Calculated properties

Calculations on C16H14MnN8 in No. 14 with r2SCAN+rVV10 yield a B/G of 3.24, a longitudinal wave speed c_L of 3.14 km/s, a transverse acoustic velocity of 1.47 km/s, a mean sound speed of 1.65 km/s, a Θ_D of 224 K and a κ_L,min of 0.70 W/m-K.
Calculations on C7H11NO5 in P-1 with r2SCAN+rVV10 yield an a-axis electron effective mass of 3.2 m0 and an electron effective mass m* along a direction tilted 4° from the reciprocal axis b* of 38 m0.
With DFT (r2SCAN), we obtain for BaAu in Pm-3m an average atomic basin volume of barium from Bader analysis of 27.3 Å³ and an average atomic basin volume of gold from Bader analysis of 36.1 Å³.
With DFT (r2SCAN), we obtain for CuSc4N3 in P63/mmc (remark: metallic, and in good metals electrons carry most of the heat) a B/G of 1.62, a longitudinal wave speed c_L of 7.72 km/s, a transverse acoustic velocity of 4.49 km/s, a mean sound speed of 4.98 km/s, a Θ_D of 630 K and a κ_L,min of 1.7 W/m-K.
Calculations on C6H7Cl2N in No. 2 with r2SCAN+rVV10 yield a 2p orbital population per C atom (occupied states) of 2.7, an occupied C 2p band centre relative to the VBM of -5.30 eV, a 1s orbital population per H atom (occupied states) of 0.6, an occupied H 1s band centre relative to the VBM of -6.24 eV, a 2p orbital population per N atom (occupied states) of 3.4 and an occupied N 2p band centre relative to the VBM of -7.00 eV.
Calculations on Ca8MgCu2 in No. 12 with DFT (r2SCAN) yield a ΔH_f of 0.0 eV/atom.
Calculations on Cd(VO)2(PO4)2 in No. 43 with r2SCAN+U yield an electron density-of-states effective mass of 7.5 m0, an effective density of states in the conduction band at 300 K of 5.2e+20 cm^-3, a ΔE to next CB (same spin) of 0.00 eV, an energy of the opposite-spin conduction band minimum above the CBM of 0.86 eV, a hole effective mass m_h* of 7.0 m0 and a valence band DOS mass of 7.0 m0.
With r2SCAN+rVV10, we obtain for Ba4Pd in No. 139 a reflectance at 450 nm of 43 %, a reflectance at 550 nm of 53 %, a reflectance at 633 nm of 57 % and a reflectance at 650 nm of 57 %.